Q: What does LDA give for a calcium-on-lanthanum substitution in anti-ThCr2Si2-type La2BiO2 (1 out of 10)?
A: The average DOS within approximately ±0.4 eV of the Fermi level is 0.168 states/eV per atom.

Task: estimate the r²SCAN+D3(BJ)-ATM result for Al substituting for Ge (site 4 of 5) in Ge5Si2C [Pm] (5% Al).
Answer: average DOS within approximately ±0.4 eV of the Fermi level 0.134 states/eV per atom

Q: What does OFR2 give for a platinum-on-niobium substitution in Nb3Au [Pm-3n, No. 223] (1 out of 24)?
A: The average DOS within approximately ±0.4 eV of the Fermi level is 1.061 states/eV per atom.

Task: estimate the PBEsol result for Sc4RhPd2Au [R-3m, No. 166].
Answer: average DOS within approximately ±0.4 eV of the Fermi level 0.662 states/eV per atom